1. rhombohedral HfThCN (R3m): DFT (r2SCAN) heat of formation -1.22 eV atom⁻¹
2. tetragonal Au2Pt2IrRu2 (I4/mmm): DFT (r2SCAN) heat of formation 0.02 eV atom⁻¹
3. orthorhombic Ag2Cs2TeS (Pmma): HSE06+D3 net magnetic moment μ 0.00 μ_B/atom
4. tetragonal MgCs2I2Cl2 (I4/mmm): hybrid DFT (HSE06) calculated band gap 4.50 eV
5. ZrTaN (P3m1), (01-11) surface: RPBE RPBE adsorption energy of CO -2.34 eV
6. (210)-oriented orthorhombic ZrAgCsTe2S surface (Pnma): r²SCAN+rVV10 γ_surf 0.44 J m-2
7. BaSrLaAlO5 (Ima2): PBEsol, at the excited state's structure energy gap from the Ce³⁺ 5d level up to the bottom of the conduction band 0.71 eV
8. orthorhombic Tc2TiSi6 (Fmmm): DFT (r2SCAN) V/N 13.1 A^3/atom
9. monoclinic GaScZnO4 (P2/m): DFT (r2SCAN) calculated density 5.12 g/cm3, formation energy with respect to competing phases 30 meV atom⁻¹, atomisation energy per atom 5.40 eV atom⁻¹
10. monoclinic TiAlGaZnN4 (Pc), Ni dopant on a Ti site (NiTi): r²SCAN, against HSE06's band edges donor transition level below the conduction band minimum 3.42 eV, acceptor level above the VBM 1.28 eV, depth of the deepest Ni level 1.28 eV
11. cubic SnGe7 (P-43m): DFT (r2SCAN) calculated density 5.35 g/cm3, formation energy with respect to competing phases 35 meV atom⁻¹, atomisation energy per atom 3.77 eV atom⁻¹, D(EF) 0.01 per eV per atom
12. tetragonal SnSc2MgN4 (I4/mmm): DFT (r2SCAN) shear elastic modulus 145 GPa, modulus of elasticity 349 GPa